crystal  symmetry  functional  optical reflectivity R at 450 nm [%]  optical reflectivity R at 550 nm [%]  optical reflectivity R at 633 nm [%]  optical reflectivity R at 650 nm [%]
Mg2Ir3Zn6  C2/m  DFT-r2SCAN  44  44  49  50
CaLaPt2Zn4  Amm2  DFT-r2SCAN  52  53  59  59
Nb6MoZn  I4/mmm  DFT-r2SCAN  59  63  71  71
YMg2Au4Sn  R-3m  DFT-r2SCAN  66  63  63  62
Dy4Rh7Ge6  Im-3m  DFT-r2SCAN  44  56  56  56
YGa2Sn  P4/mmm  DFT-r2SCAN  70  72  70  70
La5Al4Br4  I4/mcm  r2SCAN+rVV10  43  48  43  43
Ba2Ag3InBi4  P-4m2  r2SCAN+rVV10  50  49  49  49
Rh2B  Pnma  DFT-r2SCAN  57  62  63  64
HfCoPtZn  F-43m  DFT-r2SCAN  45  48  49  50
Mn2CuAl3  P4/mmm  DFT-r2SCAN  54  54  56  57
Ca4Rh2CuZn  P-6m2  r2SCAN+rVV10  51  51  50  50